| compound | system | functional | remark | core-level C 1s binding-energy shift (relative to C bonded to 3 C and Hf in gaseous Hf(MeCp)2Me(OMe)) [eV] |
|---|---|---|---|---|
| α-cristobalite SiO2(101) with 4.9 single silanols per nm² | C atom (in C7H11HfO2; bonded to 3 C and Hf) of the adsorbed product of the step O-Hf(MeCp)2(OMe)* + H2O → O-Hf(MeCp)(OH)(OMe)* + MeCpH (earlier: Hf(MeCp)2Me(OMe) binds at O-H and loses Me as CH4), coverage 0.61 per nm² | HSE06 ΔSCF on r2SCAN+rVV10 geometries | not checked against measurements; the product may have lower forms | 0.72 |